Simulation summary

Formula; Space group; Method; Result
Y6RhAg5; Cmmm, no. 65; r2SCAN; "mean Bader charge (Y) 1.59 e; mean Bader charge (Rh) -2.16 e; mean Bader charge (Ag) -1.48 e"
AgMnTe3; R-3, no. 148; r²SCAN+rVV10; "mean Bader charge (Ag) 0.19 e; mean Bader charge (Mn) 0.82 e; mean Bader charge (Te) -0.34 e"